1. β-Si3N4(0001) with 6.0 NH2/nm² and 6.0 NH/nm², band of the antisymmetric N-H stretch of NH2 bonded to Si (one mode per cell) at the reacting site before the step N-HfCl3* + N2H4 → N-HfCl2(NHNH2)* + HCl (earlier: HfCl4 binds at N-H and loses Cl as HCl), 1.5 nm² cell: DFT-PBEsol mean bond distance of the stretching bonds 1.019 Å